Calculated properties

one additional N atom incorporated in an amorphous Ta36Si14N50 matrix, in one cell, at the highest saddle of the easiest endless path, with nearby atoms Si 2.03, Ta 2.09, Ta 2.09, Si 2.19, Si 2.20, Ta 2.51 Å away | r²SCAN (remark: a learned potential made the glass) | imaginary vibrational frequency of N in the fixed host (lowest of three modes): 227 cm⁻¹ | N local vibrational mode (LVM) frequency (middle of three, fixed host): 520 1/cm | wavenumber of the highest of three localised nitrogen modes in a rigid host: 602 1/cm
one additional N atom incorporated in an amorphous WN matrix, in one cell, at the highest saddle of the easiest endless path, with nearby atoms W 1.95, W 2.01, W 2.08, N 2.16, W 2.26 Å away | r²SCAN (remark: a learned potential made the glass) | imaginary vibrational frequency of N in the fixed host (lowest of three modes): 194 cm⁻¹ | N local vibrational mode (LVM) frequency (middle of three, fixed host): 664 1/cm | wavenumber of the highest of three localised nitrogen modes in a rigid host: 814 1/cm